- Rb2Ca2SbBi (space group P4mm): r2SCAN meta-GGA computed energy band gap 1.71 eV
- Sn3ZrO8 (space group Immm): PET-OMAD-S (machine-learned potential) cell volume per atom 12.3 Å³/atom